First-principles data

When gaseous AlCl3(C2H4) (name: trichloro(ethylene)aluminium) is calculated with binary-encounter-Bethe (BEB) theory on G0W0 levels//ωB97X-D3(BJ) (remark: not checked against measurements), the total ionisation cross section σ_ion for 100 eV electrons is 17.2 Å², the total ionisation cross section σ_ion for 200 eV electrons is 13.2 Å², the total ionisation cross section σ_ion for 500 eV electrons is 7.54 Å² and the total ionisation cross section σ_ion for 1000 eV electrons is 4.51 Å².
We ran binary-encounter-Bethe (BEB) theory on G0W0 levels//ωB97X-D3(BJ) on gaseous BHBr2 (name: dibromoborane) (remark: not checked against measurements) and found that its total ionisation cross section σ_ion for 100 eV electrons is 9.83 Å², its total ionisation cross section σ_ion for 200 eV electrons is 7.35 Å², its total ionisation cross section σ_ion for 500 eV electrons is 4.11 Å² and its total ionisation cross section σ_ion for 1000 eV electrons is 2.44 Å².
When gaseous Hf(SiCl3)Cl3 (name: trichloro(trichlorosilyl)hafnium) is calculated with binary-encounter-Bethe (BEB) theory on G0W0 levels//ωB97X-D3(BJ) (remark: not checked against measurements), the total ionisation cross section σ_ion for 100 eV electrons is 25.6 Å², the total ionisation cross section σ_ion for 200 eV electrons is 19.6 Å², the total ionisation cross section σ_ion for 500 eV electrons is 11.2 Å² and the total ionisation cross section σ_ion for 1000 eV electrons is 6.71 Å².
We ran binary-encounter-Bethe (BEB) theory on Hartree-Fock orbitals with an ωB97M-V threshold on gaseous WF6(thf) (name: hexafluoro(tetrahydrofuran)tungsten) (remark: not checked against measurements) and found that its total ionisation cross section σ_ion for 100 eV electrons is 18.7 Å², its total ionisation cross section σ_ion for 200 eV electrons is 16.8 Å², its total ionisation cross section σ_ion for 500 eV electrons is 10.9 Å² and its total ionisation cross section σ_ion for 1000 eV electrons is 6.85 Å².
We ran binary-encounter-Bethe (BEB) theory on G0W0 levels//ωB97X-D3(BJ) on gaseous i-C3F7I (name: heptafluoro-2-iodopropane) (remark: not checked against measurements) and found that its total ionisation cross section σ_ion for 100 eV electrons is 16.7 Å², its total ionisation cross section σ_ion for 200 eV electrons is 14.7 Å², its total ionisation cross section σ_ion for 500 eV electrons is 9.51 Å² and its total ionisation cross section σ_ion for 1000 eV electrons is 6.01 Å².